Calculated properties

formula  symmetry  system  method  average κ_L at 250 K (BTE, r2SCAN) [W/(m·K)]  κ_lat along the lowest-conductivity axis (T = 250 K, BTE, r²SCAN) [W/(m·K)]  lattice thermal conductivity anisotropy ratio κ_max/κ_min at 250 K (BTE, r2SCAN)  average relative linewidth ⟨Γ/ω⟩ at 250 K from the r2SCAN phonon Boltzmann equation [%]  r2SCAN BTE coherent share of κ_lat at 250 K [%]
K2TeO3  P-3  temperature: 250  Boltzmann equation in r²SCAN  1.01  0.86  1.25  6.4  26